At the harmonic transition-state theory on r2SCAN+rVV10//rev-vdW-DF2 level, CH₃C(CH)CH₃(a) → CH₃C(C)CH₃(a) + H(a) on the Ru(101̄5) facet (remark: the same calculation in rev-vdW-DF2 missed its lab check on barriers) shows a decadic logarithm of the forward rate coefficient in s⁻¹ at 200 °C of 10.7, a decadic logarithm of the forward rate coefficient in s⁻¹ at 300 °C of 11.1, a decadic logarithm of the forward rate coefficient in s⁻¹ at 400 °C of 11.4 and a log10 of the reverse rate constant in s⁻¹ at 300 °C, per site at unit coverages of 4.1.

According to harmonic transition-state theory on r2SCAN+rVV10//rev-vdW-DF2, the reaction Mo((CH3)3CN)2Cl2* → Mo((CH3)3CN)Cl2* + (CH3)3CN* on Mo(110) (remark: the same calculation in rev-vdW-DF2 missed its lab check on barriers; the barrier may be far too high, as the path may not begin at the reactant's lowest pose; it probably has a faster way to split; further bonds break past the saddle) has a decadic logarithm of the forward rate coefficient in s⁻¹ at 200 °C of 6.7, a decadic logarithm of the forward rate coefficient in s⁻¹ at 300 °C of 7.6, a decadic logarithm of the forward rate coefficient in s⁻¹ at 400 °C of 8.2 and a log10 of the reaction probability per gas-surface collision at 300 °C of 0.0.

According to harmonic transition-state theory on optB88-vdW//rev-vdW-DF2, SiCl₂* → SiCl* + Cl* on Rh(111) precovered with 15.9 Si/nm² (slab cell with a surface area of 1.01 nm²) (remark: the same calculation in rev-vdW-DF2 missed its lab check on clean surfaces' barriers) has a decadic logarithm of the forward rate coefficient in s⁻¹ at 200 °C of 7.9, a decadic logarithm of the forward rate coefficient in s⁻¹ at 300 °C of 8.7, a decadic logarithm of the forward rate coefficient in s⁻¹ at 400 °C of 9.2, a log10 of the reverse rate constant in s⁻¹ at 300 °C, per site at unit coverages of 11.0 and a log10 of the reaction probability per gas-surface collision at 300 °C of 0.0.

According to harmonic transition-state theory on RPBE//rev-vdW-DF2, the elementary reaction Ir(acac)3(ads) → Ir(CH₃C(O)CC(CH₃)O)(acac)2(ads) + H(ads) on the Ir(211) surface (acac: acetylacetonate) has a decadic logarithm of the forward rate coefficient in s⁻¹ at 200 °C of -4.7, a decadic logarithm of the forward rate coefficient in s⁻¹ at 300 °C of -1.8, a decadic logarithm of the forward rate coefficient in s⁻¹ at 400 °C of 0.3, a log10 of the reverse rate constant in s⁻¹ at 300 °C, per site at unit coverages of -6.4 and a log10 of the reaction probability per gas-surface collision at 300 °C of -20.4.